When the reaction In-O + HBr → In-Br + H-O of one molecule with one In-O bond in amorphous-phase InGaZnO₄ (single typical site, bond length 2.2 Å, first shell of target In: 5 O, of leaving O: 2 Zn and 2 In, angles to the bond at O: 103°, 104°, 105°) is calculated with PBE0-D3(BJ) on r²SCAN+rVV10 geometries (remark: a learned potential made the glass; the molecule falls apart with no barrier), the calculated zone-centre energy gap of the cell at the product geometry is 3.10 eV.
We ran r²SCAN ΔSCF on an In atom (neighbours O at 2.09, 2.12, 2.13, 2.18 and 2.21 Å; nearest metal Ga at 3.02 Å) in amorphous In-Ga-O with In:Ga = 2:1 (quenched, defect-free, sample ID 7) (remark: not checked against measurements; a learned potential made the glass) and found that its ΔBE(In 3d) relative to the In mean in the defect-free film is 0.14 eV.
When the Nb_Hf–S_O center in monoclinic HfO₂ (P2₁/c, monoclinic) (charge 0, spin 1/2, on the O site with 3 Hf at a mean 2.08 Å, about C1 symmetry, nucleus: Hf with 6 O at 2.04 to 2.34 Å and 1 S at 2.38 Å, 4.41 Å from the atom with the most spin) is calculated with PBEsol on HSE06 geometries, the N↑ − N↓ in the atom's Voronoi cell is 0.010 electrons.
We ran PBEsol on HSE06 geometries on vanadium (V, which isn't a vacancy) on Ti's site in anatase TiO2 (I41/amd) (charge +2, spin 1/2, about C1 symmetry, nucleus: V with 6 O at 1.69 to 2.09 Å, part of the defect, 2.09 Å from the atom with the most spin) (remark: a lower, rearranged state exists) and found that its N↑ − N↓ in the atom's Voronoi cell is -0.024 electrons.
When (Li, Si)-codoped w-AlN with Li on 12.5% and Si on 25% of cation sites (cell relaxed to zero stress, single Al₃₀Si₁₂Li₆N₄₈ SQS, all units switched together via the layered hexagonal phase) is calculated with r²SCAN+rVV10 (remark: not checked against measurements), the polarisation switching barrier is 229.8 meV per formula unit, the end-point energy difference of the switching path (final minus initial) at fixed dopant arrangement is 0.0 meV per formula unit and the spontaneous polarization Ps (half the switched charge along c) is 139.8 μC cm⁻².
We ran transition-state theory on r²SCAN+rVV10 on the ligand transfer F* + TiBr4 → Br* + TiFBr3, which hands Br to a top Ga atom (originally bonded to 3 F and 2 O) on fluorinated β-Ga₂O₃(010) with 11.6 F/nm² (surface area of 1.37 nm² per cell) (remark: this method missed its lab check on barriers; a higher saddle may lie on the way; the products lie above the transition state; the surface is metastable, as it has a lower form) and found that its log10 of the rate coefficient in s⁻¹ for crossing the activation barrier from the adsorbed state, 150 °C is 5.8, its log10 of the rate coefficient in s⁻¹ for crossing the activation barrier from the adsorbed state, 250 °C is 7.1 and its log10 of the rate coefficient in s⁻¹ for crossing the activation barrier from the adsorbed state, 350 °C is 8.0.
We ran ωB97X-D3(BJ) on the product complex of the gas-phase ligand exchange TiHCpCl2 + AlH3 → TiH2CpCl + AlH2Cl (in the singlet electronic state) and found that its entropy change from the isolated reactants at 298 K and 1 bar is -156.2 J/(mol K), its Ti–Al bond length (additional bond between the reactants) is 2.69 Å, its Mayer bond order (MBO) of the additional Ti–Al bond linking the reactants is 0.44, its Ti–H bond length (additional bond between the reactants) is 1.84 Å, its Mayer bond order (MBO) of the additional Ti–H bond linking the reactants is 0.43 and its Hirshfeld fragment charge (first reactant) is -0.06 e.
When the elementary step chd* → cyclo[CH₂CHCHCHCHCH]* + H* on Ir(111) with coadsorbed PF₃ at 2.9 per nm² (1.03 nm² cell, chd: 1,3-cyclohexadiene) is calculated with rev-vdW-DF2 (remark: this method missed its lab check on clean surfaces' barriers), the Ea from the adsorbed reactant is 0.58 eV and the TS energy shift, covered minus clean surface, gas-referenced is 0.36 eV.
We ran rev-vdW-DF2 with HSE06 band edges on Ag_Al in YAl₃N₄ (Cm, monoclinic) (ordered-alloy cell, site 2a, N coordination number 4, mean distance to these N atoms 1.96 Å, with elemental reference states as the atomic chemical potentials) (remark: not checked against measurements) and found that its midgap formation energy is 5.09 eV and its ground-state defect charge for EF − EV = Eg/2 is -2 e.
When an O atom (bonded to 1 Ga and 3 Zn; 3.28 Å from the defect) at an O vacancy (charge +2; the missing O was bonded to 4 Zn; nearest metals Zn at 2.2 Å, Zn at 2.6 Å, Zn at 2.8 Å, Ga at 3.1 Å and Zn at 3.3 Å) in amorphous Ga-Zn-O with Ga:Zn = 1:2 is calculated with r2SCAN (remark: such values missed their lab check; a learned potential made the glass; includes a lasting rearrangement of the glass; the sign means little, as η is near 1), the electric quadrupole coupling constant C_Q of the O-17 nucleus is -2.45 MHz and the EFG asymmetry parameter η is 0.96.
When an O atom (bonded to 2 In and 1 Zn; 2.86 Å from the defect) at an O vacancy (charge 0; the missing O was bonded to 3 In and 1 Zn; nearest metals In at 1.6 Å, Zn at 1.8 Å, In at 2.0 Å, In at 2.9 Å and In at 3.7 Å) in amorphous In-Zn-O with In:Zn = 2:1 is calculated with r2SCAN (remark: not checked against measurements; a learned potential made the glass; includes a lasting rearrangement of the glass; with the core hole its sign may differ), the initial-state chemical shift of the O 1s binding energy from its mean in the defect-free film is 0.18 eV and the O 1s binding energy shift without final-state effects, relative to the same atom in the absence of the defect is 0.34 eV.
When a germanium vacancy (V_Ge) in the vicinity of the Ge(001)-HfO₂ interface (interface 1, upper Ge (001) face/HfO₂, 3.2 Å on the Ge side, 4 Ge coordination at the site, EF = EV of Ge, vs. Ge) is calculated with r2SCAN (remark: one site in one model; includes a wider rearrangement of the stack; not converged with the cell's size; not checked against measurements), the ΔHf (q = -1) is 1.29 eV and the ΔHf (q = -2) is 2.10 eV.
When a Zn atom (bonded to 4 O at 1.91 to 2.04 Å) in amorphous Ga-Zn-O with Ga:Zn = 1:5 (quenched, defect-free, sample ID 5) is calculated with r²SCAN with semicore states (remark: such values missed their lab check; a learned potential made the glass; the sign means little, as η is near 1), the zinc-67 quadrupolar coupling C_Q is 20.6 MHz.
We ran r²SCAN with semicore states on an O atom (bonded to 1 In and 2 Ga at 1.91 to 2.10 Å) in amorphous In-Ga oxide (In:Ga = 1:2) (defect-free, quenched sample 7) (remark: such values missed their lab check; a learned potential made the glass) and found that its electric quadrupole coupling constant C_Q of the O-17 nucleus is 5.52 MHz.
We ran ωB97M-V/SMD//B3LYP-D4 on the first intermediate in the aqueous cleavage of the Si-Si bond of SiH3-SiH3 (a cluster model of silicon) by F⁻ (2 further explicit waters, etchant at 1 mol/L, associative path; at this point: adduct) and found that its WBI of the Si–Si bond to the leaving group is 0.98, its partial charge on the central Si from IAO population analysis is 0.55 e, its net atomic charge of the leaving Si from IAO population analysis is 0.33 e and its WBI(Si–F, new bond) is 0.25.
We ran r²SCAN on r²SCAN+rVV10 geometries on a C atom (in C9H17N2Zr; bonded to 3 H and N; 1.8 Å above the adsorbate-free surface's top heavy atom; one of 3 alike) of the adsorbed product of the step O-H* + ZrCp(NMe2)3 → O-Zr(C5H5)(NMe2)2* + HNMe2 on hydroxylated bixbyite In₂O₃(111) surface with 3.4 bridging OH groups per nm² (coverage = 0.56/nm2) (remark: the product may have lower forms) and found that its ground-state Bader charge of C is 0.31 e, its Bader charge on C in the core-hole state, including the charge of the hole is -0.77 e and its extra electrons in the adsorbate's Bader volumes with the core hole relative to the ground state (overestimate of charge transfer) is 0.17.
When the third transition state in the aqueous cleavage of the Si-N bond of Si(NHSiH3)F2-NHSiH3 (a cluster model of silicon nitride) by HO2⁻ (keeping its O-O bond) (3 further explicit waters, etchant at 1 mol/L, associative path; at this point: Si-N breaks) is calculated with ωB97M-V/SMD//B3LYP-D4, the Wiberg bond index (WBI) for the Si-N bond to the departing group is 0.19, the partial charge on the central Si from IAO population analysis is 1.93 e and the net atomic charge of the leaving N from IAO population analysis is -0.99 e.
We ran HSE06//r²SCAN+rVV10 on the reaction OH(surface) + HF(g) → F(surface) + H2O(g) on Ge(100)-(2×1):H,OH (one OH and one H per dimer, every OH on the same side of the row) after substituting F for 1.6 OH per nm² (surface area of 1.28 nm² per cell) (remark: r2SCAN+rVV10 missed its lab check on metals) and found that its ΔEr averaged over coverage from 0 to this value is -0.29 eV and its coverage-averaged reaction energy, 0.8 nm⁻² → this coverage is -0.29 eV.
We ran RPBE on r²SCAN geometries on W impurity in Mo₃Al (Pm3̄n, cubic) (rich limits from the elemental reference phases or the onset of spontaneous vacancy formation, neglecting secondary compound phases) (remark: the same calculation in r2SCAN missed its lab check) and found that its equilibrium activation energy Q for diffusion via Mo vacancies in the Mo-rich limit, measured from its lowest-energy site is 6.31 eV and its equilibrium activation energy for diffusion by the Mo vacancy mechanism, relative to its most stable site (Al-rich limit) is 6.01 eV.
When lone Cd adatom on a suspended h-BN sheet, one layer thick, with a tetravacancy of one N and its three neighbours, its 6 edge atoms replaced by O (as adsorbed, periodic sheet model with 68 atoms) is calculated with HSE06+rVV10 on r²SCAN+rVV10 geometries, the highest occupied level relative to vacuum on the atom side is -5.08 eV and the lowest unoccupied molecular orbital (LUMO) energy with respect to the vacuum on the atom's side of the sheet is -1.23 eV.
We ran r²SCAN on HSE06 geometries on Re_Si in quartz (SiO₂) (P3₂21, trigonal) (charge +1, spin 1, about C2 symmetry, nucleus: O with 2 Si at 1.60 to 1.62 Å, 3.99 Å from the atom with the most spin, mean of 2 alike) and found that its e²qQ/h for ¹⁷O is -5.17 MHz and its N↑ − N↓ in the atom's Voronoi cell is 0.003 electrons.
When an N dangling bond (backed by three Ga) near the interface of SiO2 on the polar faces of GaN (0.8 Å into the GaN from interface 2, the N face, (000-1), of GaN against SiO2, total charge 0, reaction: N-H + H′2 → N-H′ + HH′) is calculated with HISS (remark: one path at one site in one model; not checked against measurements), the Ea (forward) is 2.46 eV, the barrier height for the reverse reaction is 2.46 eV and the ΔE = E_final − E_initial is 0.00 eV.
We ran r2SCAN on Zn₂SnO₄ (P₄₁₂₂) with Ti/(Ti+Zn) = 3.12% (7.7×10²⁰ cm⁻³) (periodic supercell, dopant charge state q = 0, site next to 6 O, undoped r2SCAN cell parameters, SOC not included) (remark: the same calculation in HSE06 missed its lab check) and found that its optical effective mass along the c axis (undoped host, rigid bands, same electron concentration) is 0.403 m0 and its rigid-band optical mass m*_opt perpendicular to c of the undoped crystal at matched electron density is 0.397 m0.
When P on Si's site next to vanadium (V, which isn't a vacancy) on Si's site in 4H-SiC (P63mc) (4H polytype, charge +1, spin 1/2, on the quasi-cubic site of Si and the quasi-cubic site of Si, about C1 symmetry, nucleus: Si with 4 C at 1.87 to 1.89 Å, 3.1 Å from the atom with the most spin) is calculated with DD-PBE0 on HSE06 geometries, the N↑ − N↓ in the atom's Voronoi cell is 0.009 electrons.